Simulation summary

compound	space group	theory	V/N [A^3/atom]
NaSe2Tb	R-3m, #166	r²SCAN	26
Cu2Te2Y7	Imm2, #44	r²SCAN	27